1. TaCrGaC in P6_3mc: r2SCAN interband ε2 (3 eV) 15, interband ε2 (5 eV) 15
2. La2CuSe in Cmcm: r²SCAN+rVV10 interband ε2 (0.5 eV) 78, interband ε2 (0.75 eV) 44, interband ε2 (1 eV) 26, interband ε2 (1.25 eV) 17, interband ε2 (1.5 eV) 10, interband ε2 (2 eV) 5.5